Q: What does r2SCAN+rVV10 give for the band of the Si-O stretch of O bonded to Hf and Si (mixed with the Hf-O stretch of O bonded to Hf and Si; motion of the slab's own bonds; one mode per cell) at the reacting site after the step O-Hf(C5H5)(OH)2* + H2O → O-Hf(OH)3* + CpH (earlier: HfCp(NMe2)3 binds at O-H and loses NMe2 as HNMe2, then H2O replaces the grafted group's NMe2 with OH, releasing HNMe2 (twice)) on α-cristobalite SiO₂(101) surface with 4.9 single silanol groups per nm² (1.6 nm² cell) (remark: such values missed their lab check in r2SCAN+rVV10; the product may have lower forms)?
A: The ν̃_harm is 1060 1/cm and the harmonic frequency with H replaced by D is 1067 1/cm.

Q: What does rev-vdW-DF2 give for the band of the symmetric C-H stretch of CH3 bonded to N (mixed with the C-H stretch of CH3 bonded to N; the lower in wavenumber of 2 such; 4 modes per cell) at the reacting site after the step N-H* + Hf(NMe2)4 → N-Hf(NMe2)3* + HNMe2 on amorphous Si₃N₄ with 4.3 NH₂/nm² and 4.3 NH/nm² (1.2 nm² cell) (remark: such values missed their lab check in r2SCAN+rVV10; one small patch, and a learned potential made the glass; the product may have lower forms)?
A: The intensity-weighted mean harmonic frequency is 2837 1/cm.